Calculated properties

S6 Sb3 Sc1 (Cmc21, #36) by r²SCAN+rVV10 → magnetic moment 0.00 μB per atom
Au4 Ni1 S3 (C2, #5) by r²SCAN+rVV10 → magnetic moment 0.00 μB per atom
S7 Si3 (P-1, #2) by r²SCAN+rVV10 → V/N 24.9 Å^3/atom
Ba2 Be1 O5 Sr2 (C2/m, #12) by r²SCAN → ΔE vs. competing phases 88 meV atom⁻¹, cohesive energy (E_coh) 5.39 eV/atom
alpha-bismuth ferrite by G0W0 from r²SCAN → minimum spin-conserving direct band gap (r2SCAN+G0W0) 2.91 eV, energy separation between spin-up and spin-down conduction band edges from one-shot GW on r2SCAN 0.00 eV, fundamental gap from single-shot GW on top of r²SCAN 2.85 eV, valence band edge spin splitting (G0W0 on r2SCAN) 0.00 eV
O2 Pt1 V1 (C2/m, #12) by r²SCAN+U → largest local moment 1.47 μ_B, saturation magnetic polarisation J_s 0.00 T, absolute value of the spin polarization at E_F 0.00 %, energy of the lowest non-ferromagnetic order relative to the ferromagnetic state -67 meV per magnetic atom
O1 Se1 Zr1 (Pnma, #62) by r²SCAN+rVV10 → V/N 18.2 Å^3/atom
Al5 Mn6 Pd7 (P-62m, #189) by r²SCAN → mass per unit volume 7.50 g/cm³, cohesive energy (E_coh) 4.23 eV/atom, Fermi-level density of states 0.411 per eV per atom